Simulation summary

We ran WC on the point defect S_{N} (site 1 of 8) in ordered W₀.₅Mo₀.₅N (space group P3m1, no. 156) (12.5% S) and found that its electronic density of states near the Fermi level (within about 0.4 eV) is 0.472 states/eV per atom. When W3MoGe3Si5 (space group Cm) is calculated with GGA-PBEsol, the electronic density of states near the Fermi level (within about 0.4 eV) is 0.184 states/eV per atom. When the point defect Al_{Co} (site 1 of 4) in TiTa₂NbCo₈ (space group P3m1, no. 156) (12.5% Al) is calculated with r²SCAN, the electronic density of states near the Fermi level (within about 0.4 eV) is 1.138 states/eV per atom, the degree of spin polarisation around E_F is -15.83 %, the total magnetic moment per cell is 7.746 Bohr magnetons and the maximum local spin moment is 1.500 Bohr magnetons. When the point defect Va_{Ti}⁰ in Ti₂CN (space group R3̄m, no. 166) (28-atom cell) is calculated with GGA-PBEsol, the electronic density of states near the Fermi level (within about 0.4 eV) is 0.217 states/eV per atom. We ran GGA-PBE on the point defect Ni_{Pd} in LaPd₂As₂ (space group I4/mmm, no. 139) (1 in 10) and found that its electronic density of states near the Fermi level (within about 0.4 eV) is 0.392 states/eV per atom. We ran LAK on the point defect Pd_{Ru} in RuCu₂Al₆ (space group P3̄m1, no. 164) (1 in 4) and found that its electronic density of states near the Fermi level (within about 0.4 eV) is 0.336 states/eV per atom. We ran r²SCAN on Fe (space group I4/mmm, no. 139) and found that its electronic density of states near the Fermi level (within about 0.4 eV) is 1.124 states/eV per atom and its maximum local spin moment is 2.215 Bohr magnetons. Experiment gives Fe (γ, Fm-3m) an ordered moment of 0.7 μB (for Fe, neutron diffraction). When SnPbGe₂Si₂ (space group Cm, no. 8) is calculated with r²SCAN, the electronic density of states near the Fermi level (within about 0.4 eV) is 0.053 states/eV per atom and the alloy formation enthalpy from the Cm parent compounds SnGeSi and PbGeSi is 6.833 meV atom⁻¹. When the point defect Va_{Si}⁰ (site 2 of 2) in NbSi₂C₃ (space group P3m1, no. 156) (24-atom cell) is calculated with GGA-PBE, the electronic density of states near the Fermi level (within about 0.4 eV) is 0.273 states/eV per atom. When F substituting for N (site 1 of 3) in Zr6CN3 (space group R3) (1 in 9) is calculated with GGA-PBE, the electronic density of states near the Fermi level (within about 0.4 eV) is 0.527 states/eV per atom. When the point defect W_{Mo} in MoAl₂ (space group P4/mmm, no. 123) (1 in 12) is calculated with GGA-PBE, the electronic density of states near the Fermi level (within about 0.4 eV) is 0.440 states/eV per atom. When Cr2TaNbSe8 (space group Pm) is calculated with GGA-PBE, the electronic density of states near the Fermi level (within about 0.4 eV) is 0.355 states/eV per atom, the degree of spin polarisation around E_F is 10.51 % and the maximum local spin moment is 3.034 Bohr magnetons. We ran GGA-PBE on α-YAl₃ and found that its electronic density of states near the Fermi level (within about 0.4 eV) is 0.334 states/eV per atom. When the point defect Bi_{Nb} (site 2 of 2) in ordered Ta₀.₂₅Nb₀.₇₅N (space group Imm2, no. 44) (16.7% Bi) is calculated with GGA-PBE (remark: doubtful: the average over energy may be far from the value at the Fermi level itself, and can even change the other way), the electronic density of states near the Fermi level (within about 0.4 eV) is 0.251 states/eV per atom. When the point defect C_{N} in rock-salt InN (1 in 16) is calculated with DFT-LDA (remark: doubtful: the average over energy may be far from the value at the Fermi level itself, and can even change the other way), the electronic density of states near the Fermi level (within about 0.4 eV) is 0.270 states/eV per atom. When a neutral Co vacancy in Co2NiSi6 (space group P-3m1) (36-atom cell) is calculated with GGA-PBE, the electronic density of states near the Fermi level (within about 0.4 eV) is 0.238 states/eV per atom.